Simulation summary

When rubidium lead trichloride (RbPbCl₃) [Pnma, orthorhombic] is calculated with r²SCAN+rVV10, the magnetization M is 0.0 μB per atom.
When Li₂Mg₃SnP₄ [I4̄2m, tetragonal] (start: r²SCAN) is calculated with G0W0 from r²SCAN, the min. Eg^dir (G0W0, r2SCAN start) is 2.67 eV and the smallest vertical gap minus band gap by single-shot GW on r2SCAN orbitals is 0.00 eV.
When the (310) Zr₃As surface [P4₂/n, tetragonal] is calculated with DFT (r2SCAN), the electron work function is 3.3 eV.
When Zr₅Ag₂Sb [I4/mcm, tetragonal] is calculated with r²SCAN+rVV10, the bulk modulus B0 is 112 GPa.